Calculated properties

Task: estimate the GGA-PBEsol result for a neutral As-site vacancy (next to 1 Ga and 3 In) in InGaAsSb (space group No. 156) (32-atom cell) (remark: doubtful).
Answer: net spin moment of the cell 0.002 μB and largest spin moment on one atom 0.000 μB